Calculated properties

2H-SnS2 [P-3m1], electrons
functional: PBEsol on HSE06 bands
remark: The power factor isn't converged with the carriers' mesh of wavevectors
drift mobility at 300 K (a): 67 cm²/(V s)
drift mobility at 300 K (c): 31 cm²/(V s)

Ni(OH)2 [P-3m1]
functional: r²SCAN+U+rVV10
energy above hull: 0.0 meV/atom
density: 4.07 g/cm³
observed: density = 3.94 g/cm³ (X-ray)

Cs2SrP2O7 [C2/c]
functional: DFT (r2SCAN)
static dielectric constant: 7.7

SrZr(AsO4)2 [C2/m], electrons
functional: r²SCAN + SOC
Seebeck coefficient at 300 K (doping 1e+18 per cm³): -561 μV/K
Seebeck coefficient at 300 K (doping 1e+19 per cm³): -363 μV/K
Seebeck coefficient at 300 K (doping 1e+20 per cm³): -173 μV/K
Seebeck coefficient at 300 K (doping 1e+21 per cm³): -30 μV/K

Ag2In2TeS3 [C2]
functional: r²SCAN + SOC
remark: The undoped crystal's own electrons and holes change the coefficient by 10 μV/K or more up to 10¹⁹ per cm³ at 900 K, and the second set's often at heavier doping and lower temperature too. Those values hang on the gap, and on giving electrons and holes the same relaxation time. r2SCAN usually makes a gap too narrow. HSE06 gives these bands a gap of 1.29 eV
undoped carriers of each sign (600 K): 1.4e+16 per cm³
undoped carriers of each sign (900 K): 3.8e+17 per cm³

NdB4 [P4/mbm]
functional: DFT (r2SCAN)
highest phonon frequency: 1113 cm-1
mean phonon frequency: 543 cm-1
Debye temperature of the mean phonon frequency: 1042 K
widest phonon gap: 96 cm-1
zero point energy: 101.0 meV/atom
isochoric specific heat at 298 K: 0.390 J/(g K)

SnGe2O6 [C2/c]
functional: DFT (r2SCAN)
volume: 13.3 Å³/atom

Zn3InGaO6 [R3m]
functional: DFT (r2SCAN)
remark: without LO-TO splitting
highest zone-center phonon: 638 cm-1

DyZn5 [P6/mmm]
functional: DFT (r2SCAN)
superconducting gap without 4f moments: 0.050 meV
London penetration depth without 4f moments: 44 nm
coherence length without 4f moments: 2300 nm
Sommerfeld coefficient with phonon enhancement: 5.8 mJ/(K² mol of formula units)
states of both spins at Fermi level: 0.29 per eV per atom
plasma energy: 5.3 eV

C2H3K2O5P [P2_1/c]
functional: r²SCAN+rVV10
rms displacement at 298 K (K, a): 0.143 Å
rms displacement at 298 K (K, b): 0.150 Å
rms displacement at 298 K (K, c): 0.124 Å
rms displacement at 298 K (H, a): 0.162 Å
rms displacement at 298 K (H, b): 0.173 Å
rms displacement at 298 K (H, c): 0.184 Å

BaCr2(P2O7)2 [P-1]
functional: r²SCAN+U and HSE06
highest polar longitudinal frequency: 1291 cm-1

Ba3Zn2As4 [C2/m]
functional: r²SCAN + SOC
remark: The undoped crystal's own electrons and holes change the coefficient by 10 μV/K or more up to 10²⁰ per cm³ at 300 K, up to 10²⁰ at 600 K and up to 10²⁰ at 900 K, and the second set's often at heavier doping and lower temperature too. Those values, of which some even have their sign reversed, hang on the overlap, and on giving electrons and holes the same relaxation time. r2SCAN can close a real gap. HSE06 gives these bands no gap
undoped conductivity over relaxation time (300 K): 12 ×10¹⁸ per Ω m s
undoped conductivity over relaxation time (600 K): 17 ×10¹⁸ per Ω m s
undoped conductivity over relaxation time (900 K): 20 ×10¹⁸ per Ω m s

SrGaPO [P6_3mc], holes
functional: r²SCAN + SOC
highest power factor over relaxation time (with a coefficient of at least 100 microvolt per K, 300 K): 10 ×10¹⁰ W/(m K² s)

CrGa4 [Im-3m], holes
functional: r²SCAN + SOC
remark: The undoped crystal's own electrons and holes change the coefficient by 10 μV/K or more up to 10²¹ per cm³ at 300 K, up to 10²¹ at 600 K and up to 10²¹ at 900 K, and the second set's often at heavier doping and lower temperature too. Those values hang on the overlap, and on giving electrons and holes the same relaxation time. HSE06 gives these bands no gap
Seebeck coefficient at 900 K (doping 1e+18 per cm³): 23 μV/K
Seebeck coefficient at 900 K (doping 1e+19 per cm³): 24 μV/K
Seebeck coefficient at 900 K (doping 1e+20 per cm³): 34 μV/K
Seebeck coefficient at 900 K (doping 1e+21 per cm³): 79 μV/K

Ca2MnGaS5 [Cmc2_1], at 300 K
functional: DFT (r2SCAN)
cubic forces at classical thermal displacements percent of harmonic: 19
four phonon percent of heat carrying phonons scattering: 7
tunnelling percent of conductivity: 10

CaZr(BO3)2 [R-3]
functional: DFT (r2SCAN)
mean phonon frequency (Ca): 203 cm-1
mean phonon frequency (Zr): 217 cm-1
mean phonon frequency (B): 894 cm-1
mean phonon frequency (O): 492 cm-1